formula & space group & system & theory & remark & result \\
\hline
RbC$_{2}$N$_{2}$I$_{3}$ & Pmmn, #59 & Se$_\text{I}$ center (1-fold site), 1 of 12 replaced & r2SCAN meta-GGA & - & net spin moment of the cell 1 μB; largest spin moment on one atom 0.227 μB \\
NbIr8 & I4/mmm & - & DFT (PBEsol) & - & elastic constant C33 583.3 GPa; elastic constant C44 266.6 GPa; Poisson's ratio (Hill average) 0.245; longitudinal speed of sound in a polycrystal 5.611 km/s; transverse speed of sound in a polycrystal 3.259 km/s; elastic Debye temperature 443.1 K \\
CdZnS$_{2}$(100) slab & Pna2$_{1}$, #33 & slab thickness = 10.2 Å & HSE06 hybrid DFT & - & surface energy 0.39 J/m² \\
La$_{4}$RhPtTe$_{2}$ & P2/m, #10 & Vac$_\text{La}^{×}$ center (next to 2 Pt, 1 Rh and 3 Te), 32-atom supercell, elemental reference states & optPBE-vdW & doubtful: it includes the strain energy of another functional's geometry & formation energy 3.26 eV \\
In$_{7}$GaP$_{7}$Sb & Cm, #8 & Sb$_\text{P}^{×}$ center (site 5 of 7), 32-atom supercell, elemental reference states & SevenNet-l3i5 (machine-learned potential) & - & formation energy 0.52 eV \\
CsK$_{2}$CdF$_{5}$(100) slab & Immm, #71 & slab thickness = 8.7 Å & r2SCAN meta-GGA & - & electron affinity 1.10 eV \\
Pd8SbTe2 & - & (100) film, about 7 Å thick (on the ordered crystal's own axes) & HSE06 hybrid DFT & - & density of states within about 0.2 eV of the Fermi level 0.204 states/eV per atom \\
MnC4N6 & P42/mnm & - & PBEsol+DMFT & not the ground state & largest lasting moment of a d shell in the paramagnet 4.791 μB; largest instantaneous moment of a d shell 4.812 μB \\